Mg4Cd2TeSe5 (P1) was studied in GGA-PBEsol, where its static dielectric constant ε_0 equals 8.4.
BeO (P42/mnm) (+4.5% biaxial strain in the (110) plane, other dimensions held) was studied in r²SCAN, where its static dielectric constant ε_0 equals 7.9. Measurements on unstrained BeO (P63mc) find a static permittivity of 7 (ceramic, at 10 MHz).